When a pair made of a fluorine-on-nitrogen substitution and hydrogen in an interstitial position (F_N–H_i) in hexagonal gallium nitride (charge +1, C1 symmetry) is calculated with RPBE at r²SCAN's lattice, the average distance between the defect H and its 2 neighbouring Ga atoms in a supercell of 72 lattice sites sampled at a single k-point is 1.666 Å and the average distance between the defect F and its 2 neighbouring Ga atoms in a supercell of 72 lattice sites sampled at a single k-point is 1.965 Å.